Calculations on tetragonal Mg4RbP2As (P4/mmm) (uniaxially strained by +1.2% along [100]) with PET-OMat-S+D3(BJ) (machine-learned potential) (remark: without LO-TO splitting) yield a highest-frequency Γ mode without LO–TO splitting of 360 cm^-1. With PBEsol, we obtain for tetragonal Mn3FeNi2 intermetallic (P4/mmm) (remark: doubtful: it relaxed to a cell whose proportions differ from the given one's by over 8%) a ΔHf of 0.09 eV per atom. Calculations on Nb4InGeN2 (P-6m2) with HSE06 (remark: doubtful: it includes the strain energy of another functional's geometry) yield a ΔHf of -0.71 eV per atom. Calculations on trigonal Zn2Mg2SSe3 (P3m1) (uniaxially strained by -1% along [11-20]) with HSE06 yield a calculated Eg^dir of 2.668 eV.